Calculated properties

Within DFT-r2SCAN, the (110) surface of ZrPbO4 (space group I41/a) (7.4 Å film) is found to have an ionization energy of 6.5 eV.
Within TASK, Ba₄Si₂Te₇S (space group Pm, #6) is found to have a hole mass (harmonic mean over directions) of 1.006 m_e.
Within optB88-vdW, a (10-10)-oriented film of Ta₂NbP₃ (about 10 Å thick ({11-20} on the underlying hexagonal axes), with Mo for the outermost Ta) is found to have a density of states within about 0.2 eV of the Fermi level of 0.625 states/eV per atom.
A Mo-for-Sn substitution in cubic BaSnO₃ (1 in 7) was studied in DSH, where its net spin moment of the cell equals 2 μB.
An In-for-Ge substitution (site 2 of 2) in SiGe₂N₄ (space group P2₁/m, #11) (1 in 8) was studied in DFT-HSE06, where its calculated widest gap near the Fermi level equals 3.201 eV, its calculated gap between filled and empty levels equals 0.000 eV, its net spin moment of the cell equals 0.995 μB and its largest spin moment on one atom equals 0.322 μB.
The (11-20) face of PdNiAuIn₂ (space group P3m1, #156) (8.7 Å film) was studied in DFT-r2SCAN, where its surface energy equals 1.0 J/m2.
Within DFT-r2SCAN, K₂Li₄LuScSb₄ (space group C2/m, #12) is found to have a hole mass (harmonic mean over directions) of 0.398 m_e.
A neutral La monovacancy (next to 16 Al) in La₂AgAl₇ (space group P4mm, #99) (40-atom cell) was studied in DFT-PBEsol, where its density of states within about 0.4 eV of the Fermi level equals 0.345 states/eV per atom.